## PdAg2ZnAl4 in Amm2, +0.8% biaxial strain in the (010) plane
WC results
atomic volume: 16 Å3/atom

## Cs2InBiCl6 in P4/mmm, +3% shear strain between [110] and [001]
LDA results
remark: doubtful
DOS within ~0.2 eV of EF: 0.163 states/eV per atom

## Mo₂Ti₂CN₃ in #160, with the lattice vectors of Zr₂Ti₂CN₃
TPSS results
calculated Eg: 0.0 eV

## Si5GeN8 in Pm, +0.75% biaxial strain in the (001) plane
GFN1-xTB (tight binding) results
me*: 0.92 m_0

## Ga5AlSb6 in Cm
PET-OMat-S (machine-learned potential) results
bulk modulus B: 44 GPa

## ZrHf2Nb2N5 in R3m
PET-OMAD-S (machine-learned potential) results
bulk modulus B: 263 GPa

## InAlAsSb in #25
PET-OMat-S (machine-learned potential) results
arithmetic mean of the Voigt and Reuss shear moduli: 26.23 GPa
VRH Young's modulus: 66.78 GPa

## ordered Al₀.₂₅Ga₀.₇₅P in #8
HSE06@PBE results
calculated Eg: 2.2 eV